Computed values

At the r2SCAN+rVV10 level, monoclinic Ba3Sb2S7 (C2/c, No. 15) shows a highest phonon frequency of 492 cm-1, a mean phonon frequency of 165 cm-1, a Debye temperature of the mean phonon frequency of 317 K, a widest phonon gap of 124 cm-1, a zero point energy of 30.7 meV/atom and an isochoric specific heat at 298 K of 0.318 J/(g K). According to r2SCAN, monoclinic Y(SeO3)F (P2_1/c, No. 14) has a highest phonon frequency of 872 cm-1, a highest longitudinal phonon frequency at gamma of 872 cm-1, a mean phonon frequency of 336 cm-1, a Debye temperature of the mean phonon frequency of 645 K, a widest phonon gap of 107 cm-1 and a zero point energy of 62.5 meV/atom.